Computed values

We ran HSE06 on neutral V$_{P}$ in Al$_{3}$PAs$_{2}$ (space group P3m1, no. 156) (supercell size: 24 atoms) and found that its calculated largest energy gap near the Fermi level is 0.540 eV and its calculated E$_{gap}$ (HOMO-LUMO) is 0.000 eV.
We ran WC on a neutral H interstitial in Ga3AlN4 (space group P-43m) (32-atom cell) and found that its calculated largest energy gap near the Fermi level is 2.368 eV and its calculated E$_{gap}$ (HOMO-LUMO) is 0.000 eV. Experiment gives Al0.25Ga0.75N (alloy, amorphous) an optical gap of 4.1 eV (film, from transmission cutoff near 300 nm, UV-visible transmission).